First-principles data

- tetragonal yttrium cobalt zinc carbide Y₂CoZnC in P4/mmm: r²SCAN fractional change in magnetic moment per fractional change in volume 3.03, K 97.9 GPa